Computed values

## bulk SnO2 (P42/mnm) in which Cl substitutes for 2.08 mol% of the O (dopant density 1.1×10²¹ cm⁻³), periodically repeated neutral impurities of C2v symmetry, r2SCAN lattice of the pure host, spin-orbit coupling not included
DFT (r2SCAN) results
remark: not checked against measurements; another form is close in energy, and other methods may prefer it
Fermi level above the conduction band edge (undoped host with as many electrons in jellium): 1.297 eV

## neutral Na atom interacting with a neutral I atom in vacuum, lowest-energy electronic solution found, vs. two non-interacting atoms
scalar-relativistic PBE0 results
remark: not checked against measurements
interaction energy (1.1 Å apart): 65.12 eV
interaction energy (1.2 Å apart): 43.58 eV
interaction energy (1.3 Å apart): 29.86 eV
interaction energy (1.4 Å apart): 20.68 eV
interaction energy (1.5 Å apart): 14.21 eV
interaction energy (1.6 Å apart): 9.451 eV

## gaseous AlMe3, name: trimethylaluminium (TMA)
ωB97M-V//ωB97X-D3(BJ) results
C 2p share of the orbital emptied by vertical ionization: 78 %
Al 3p share of the orbital emptied by vertical ionization: 9 %
H 1s share of the orbital emptied by vertical ionization: 6 %
C 2s share of the orbital emptied by vertical ionization: 5 %
root-mean-square radius of the orbital emptied by vertical ionization: 1.9 Å

## reaction Al(hfac)(CH3)2* → Al(hfac)(CH3)* + CH3* on Ru(0001), hfac: hexafluoroacetylacetonate
RPBE//rev-vdW-DF2 results
remark: this method puts whole depositions too far uphill
reaction energy (each species adsorbed separately): -0.84 eV

## tetragonal (P42/nmc) HfO2 co-doped with 12.5 at.% Sc and 12.5 at.% Ta (cation basis), zero external stress, random alloy modelled by one Hf24Sc4Ta4O64 SQS
hybrid DFT (HSE06) results
remark: the same calculation in r2SCAN+rVV10 missed its lab check; the tetragonal cell is distorted, and is tetragonal only on average
mean static permittivity (at fixed strain): 34.4
lowest principal static permittivity (at fixed strain): 17.9
middle principal static permittivity (at fixed strain): 38.6
highest principal static permittivity (at fixed strain): 46.9

## low-density non-crystalline InGaZnO4 (mass density 4.75 g/cm³), O atom (neighbours Ga at 1.92 Å (which has 3 O), Zn at 2.09 Å (4 O), In at 2.22 Å (4 O), In at 2.25 Å (5 O); 2.49 Å from the defect) at an O vacancy holding one H (charge +1; as H on metal; the missing O was bonded to 2 In and 1 Ga; nearest metals Ga at 1.7 Å, In at 2.0 Å, In at 2.4 Å, Ga at 3.3 Å and Zn at 3.8 Å)
r2SCAN ΔSCF results
remark: not checked against measurements; a learned potential made the glass; without the cell's charged background, about 0.2 eV higher per unit of positive charge
core-level O 1s binding-energy shift (relative to its element's mean in the defect-free film): 0.57 eV

## wz-ZnO with a cation-site Be concentration of 25%, (0001) thin film under +1% biaxial strain, one quasirandom Zn36Be12O48 supercell
DFT (LDA) results
remark: not checked against measurements
static permittivity perpendicular to c (at fixed strain): 8.96
static permittivity along c (at fixed strain): 9.87

## α-In2Se3 bilayer with outward-facing fourfold-coordinated sides along the AbBcA BaCcB → AbBcA CbAaC sliding path, ε_biaxial = +1%, registry given bottom first, anions in caps
r2SCAN+rVV10 results
remark: not checked against measurements
energy of a shear domain wall (Frenkel-Kontorova model): 0.726 eV/nm
energy of a tensile domain wall (Frenkel-Kontorova model): 1.303 eV/nm
width of a tensile domain wall (Frenkel-Kontorova model): 6.14 nm

## gas-phase insertion reaction of SiF2 with Zn(CH3)2 giving Zn(SiF2CH3)(CH3)
r2SCAN-D4//ωB97X-D3(BJ) results
remark: the same calculation in ωB97M-V missed its lab check on activation energies
activation enthalpy at 298 K (from separated reactants, singlet path): -24.3 kJ/mol

## amorphous In-Ga-Zn oxide (In:Ga:Zn = 2:2:1), O atom (bonded to 2 In and 1 Ga at 1.79 to 2.27 Å), defect-free, quenched sample 4
r2SCAN with semicore states results
remark: such values missed their lab check; a learned potential made the glass; the sign means little, as η is near 1
quadrupole coupling C_Q of ¹⁷O: 4.42 MHz

## amorphous oxide of Ga and Zn in the atomic ratio 1:5, Zn atom (neighbours O at 1.95, 1.95, 2.03 and 2.06 Å; nearest metal Ga at 2.72 Å; 4.51 Å from the defect) at interstitial H (charge 0; as H on metal; nearest metals Zn at 1.7 Å, Zn at 1.8 Å, Zn at 3.0 Å, Zn at 3.2 Å and Zn at 3.3 Å)
HSE06 on r2SCAN geometries results
remark: a learned potential made the glass; this form is never the stable one in HSE06
net s spin on the atom (in its PAW sphere): -0.001 electrons
net p spin on the atom (in its PAW sphere): -0.001 electrons
net d spin on the atom (in its PAW sphere): 0.002 electrons

## monoclinic gallium oxide, Ge_{Ga} center, at the 4i position with 4 O nearest neighbours at 1.85 Å on average
r2SCAN with HSE06 band edges + a hydrogenic model with r2SCAN's band mass results
remark: the host's gap may be too narrow; this method missed its lab check
transition level above valence band (+1/0): 4.17 eV
transition level below conduction band (+1/0): 0.03 eV
expt.: Ga2O3 (β, C2/m): defect level below the conduction band = 17.5 meV (for Ge, donor), defect level below the conduction band = 30 meV (for Ge, shallow donor, temperature-dependent Hall effect)

## Al(C2H5)Br2* dissociation to Al(C2H5)Br* + Br* on the Al3Sc(111) surface exposing both Al and Sc
rev-vdW-DF2 results
remark: this method missed its lab check
activation barrier from the adsorbed reactant: 0.10 eV
energy of the transition state relative to the gas-phase reactant: -1.95 eV

## gas-phase dissociative ionization e⁻ + ZrCl(OEt) → Zr(OEt) + Cl⁺ + 2 e⁻
ωB97M-V//ωB97X-D3(BJ) results
remark: not checked against measurements; a ground state's spin is unsure
thermochemical threshold energy at 0 K: 18.07 eV

## wurtzite zinc oxide, Si_{Zn}-Vac_{Zn} pair, charge +2, spin 1, about Cs symmetry, nucleus: Si with 4 O at 1.62 to 1.68 Å, part of the defect, 4.85 Å from the atom with the most spin
hybrid DFT (HSE06) results
net spin on the atom (in its Voronoi cell): 0.000 electrons

## gaseous MoH2F4⁻, doublet, anion of: tetrafluorodihydridomolybdenum
ωB97X-D3(BJ) results
Hirshfeld charge on the Mo atom: 0.64 e
Hirshfeld charge on each H atom: -0.11 e
least positive Hirshfeld charge on one F atom: -0.36 e
most positive Hirshfeld charge on one F atom: -0.35 e
Hirshfeld spin population on the Mo atom: 0.85
Hirshfeld spin population on each H atom: 0.00

## amorphous In-Ga-Zn oxide (In:Ga:Zn = 1:3:6), O atom (bonded to 1 In, 1 Ga and 2 Zn; 3.41 Å from the defect) at interstitial H (charge -1; as a hydroxyl; nearest metals Zn at 2.4 Å, Zn at 2.4 Å, Zn at 2.6 Å, Ga at 2.7 Å and Ga at 2.8 Å)
DFT (r2SCAN) results
remark: such values missed their lab check; a learned potential made the glass; metals trap two of the electrons, and in HSE06 such forms are almost never as stable as charge +1; includes a lasting rearrangement of the glass
quadrupole coupling C_Q of ¹⁷O: -3.20 MHz
field-gradient asymmetry η: 0.61

## isolated Ag atom on defective free-standing ML 1H-WSe2 (one V_Se, upper Se sublayer), binding site reached from above, in-plane periodic sheet, 80 atoms per cell excluding the adatom
r2SCAN+rVV10 results
highest filled level relative to the vacuum (on the atom's side): -4.40 eV
lowest empty level relative to the vacuum (on the atom's side): -3.97 eV

## HCOOH* → COOH* + H* on Cp-precovered Mo(110) (2.3 Cp/nm²), supercell area of 1.75 nm²
harmonic transition-state theory on rev-vdW-DF2 results
remark: this method missed its lab check on clean surfaces' barriers; any barrier to entering the layer is left out
log10 of the reaction probability per collision from the gas (300 °C, if the layer doesn't block it): 0.0

## pristine TiN(100), Hf atom (in Cl3Hf; bonded to 3 Cl, and to N of the surface) of the adsorbed product of the step HfCl4 → HfCl3* + Cl*, θ = 0.86 nm⁻²
RPBE ΔSCF on r2SCAN+rVV10 geometries results
remark: its lab check passed, but had no case like this; the program warned about the relaxation's electronic state; its calibration, in a metal, may not carry over; the product may have lower forms; less sure for a transition metal in a compound
core-level Hf 4f7/2 binding energy (from the Fermi level, calibrated to one measured line): 15.79 eV

## amorphous InGaZnO_x (In/Ga/Zn molar ratio 1/4/1), In atom (bonded to 5 O at 2.03 to 2.27 Å) (the higher in coupling of 2 such), non-defective cell, melt-quench realization 2
DFT (r2SCAN) results
remark: such values missed their lab check, which had only other elements; a learned potential made the glass
quadrupole coupling C_Q of ¹¹⁵In: -266 MHz
field-gradient asymmetry η: 0.48

## ZrO2 in space group Pca2₁ (No. 29), (111) thin film under -2% epitaxial strain, equal biaxial, single-domain, Cartesian 1 along the longest lattice vector, 3 along +P with fluorite as the zero of polarization
DFT (r2SCAN) results
remark: not checked against measurements
piezoelectric constant d33,f of a clamped film (along its normal): -3.79 pm/V

## unsupported 8-cation-layer (101) slab cleaved from ferroelectric o-Hf0.5Zr0.5O2 (Pca21), c-axis polarization, alternating hafnium and zirconium planes, uptake of 3 H2O per face, negative face gaining 1 H⁺ from the positive face, both per 37 Å² cell
r2SCAN+rVV10 results
remark: not checked against measurements
mean cation Bader charge in cation layer 1 (counted from the polarization's positive face): 2.66 e
mean cation Bader charge in cation layer 2 (counted from the polarization's positive face): 2.67 e
mean cation Bader charge in cation layer 3 (counted from the polarization's positive face): 2.67 e
mean cation Bader charge in cation layer 4 (counted from the polarization's positive face): 2.67 e
mean cation Bader charge in cation layer 5 (counted from the polarization's positive face): 2.67 e
mean cation Bader charge in cation layer 6 (counted from the polarization's positive face): 2.67 e

## Ti2Sn3 (space group Cmce), crystal structure from r2SCAN, cell edges a, c, b in order of increasing length
r2SCAN with spin–orbit coupling results
ballistic conductance per area (across the (001) plane): 0.254 ×10¹⁵ S/m²
ballistic conductance per area (across the (100) plane): 0.218 ×10¹⁵ S/m²
ballistic conductance per area (across the (010) plane): 0.154 ×10¹⁵ S/m²
ballistic conductance per area (across the (110) plane): 0.214 ×10¹⁵ S/m²
ballistic conductance per area (across the (101) plane): 0.238 ×10¹⁵ S/m²
ballistic conductance per area (across the (011) plane): 0.251 ×10¹⁵ S/m²

## interstitial H in amorphous In-Ga-O with an In/Ga atomic ratio of 1/2, simulation cell of 180 atoms, sample ID 3
r2SCAN + transition-state theory results
remark: a learned potential made the glass; the activation energy is too high, to judge by measurements
log10 of the defect's diffusivity in cm²/s (charge +1, at 100 °C): -16.2
log10 of the defect's diffusivity in cm²/s (charge +1, at 200 °C): -13.1
log10 of the defect's diffusivity in cm²/s (charge +1, at 300 °C): -11.1
log10 of the defect's diffusivity in cm²/s (charge +1, at 400 °C): -9.7

## amorphous Al2O3 with 7.2 OH per 100 Å² of surface, reaction OH* + HCOOH → O2CH* + H2O, 1.11 nm² surface unit cell, gas-phase pressure of 10 Pa
transition-state theory on r2SCAN+rVV10 results
remark: this method missed its lab check on sticking probabilities; includes a surface proton's move; one patch of a glass that a learned potential made; the slab has a lower form; with estimated vibrations
Arrhenius activation energy of the reaction from the adsorbed state (250 °C): 0.22 eV
log10 of the prefactor of the reaction from the adsorbed state in s⁻¹ (250 °C): 13.1
log10 of the rate constant of the reaction from the adsorbed state in s⁻¹ (250 °C): 11.0

## the aqueous cleavage of the Si-C bond of Si(CH2SiH3)2(OH)-CH2SiH3 (a cluster model of SiC or SiCO) by acid hydrolysis with H3O⁺, 3 further explicit waters, etchant at 1 mol/L, dissociative path
ωB97M-V/C-PCM//B3LYP-D4 results
remark: this method missed its lab check; the change with temperature is unreliable; probably too high, as the hydronium must stay beside the bond
log10 of the Eyring rate per bond in s⁻¹ (80 °C, 1 mol/L of etchant): -11.5
log10 of the Eyring rate per bond in s⁻¹ (160 °C, 1 mol/L of etchant): -8.9

## gas-phase reaction WCl6 + H2 → WHCl5 + HCl
CCSD(T)//PBE0-D3(BJ) results
remark: not checked against measurements
reaction enthalpy at 298 K: 64.6 kJ/mol

## gas-phase dissociative electron attachment e⁻ + Ir(EtCp)(CO) → Ir(CO)⁻ + EtCp
ωB97M-V//ωB97X-D3(BJ) results
remark: not checked against measurements; a ground state's spin is unsure
thermochemical threshold energy at 0 K: 2.31 eV

## Si–C bond cleavage by aqueous F⁻ in the low-k organosilicate cluster model SiF3-CH3, 3 additional explicit waters, etchant concentration 1 mol/L, associative mechanism, alternative to the lowest-energy path located
PBE0-D3(BJ)/SMD//B3LYP-D4 results
remark: this method missed its lab check; rough, as a constrained structure stands in for a saddle
Gibbs energy barrier at 25 °C (largest rise from the reactants or any minimum reached first): 126.8 kJ/mol

## amorphous InGaZnO_x (In/Ga/Zn molar ratio 5/1/6), O atom (bonded to 1 In, 1 Ga and 1 Zn; 1.63 Å from the defect) at interstitial H (charge +1; as a hydroxyl; nearest metals Zn at 2.4 Å, Zn at 2.5 Å, In at 2.5 Å, Zn at 2.5 Å and Ga at 2.6 Å)
LAK on r2SCAN geometries results
remark: such values missed their lab check; a learned potential made the glass
quadrupole coupling C_Q of ¹⁷O: 3.39 MHz

## gaseous MeCN, name: acetonitrile
B2GP-PLYP-D3(BJ)//ωB97X-D3(BJ) results
vertical ionization energy: 12.50 eV
adiabatic ionization energy: 12.06 eV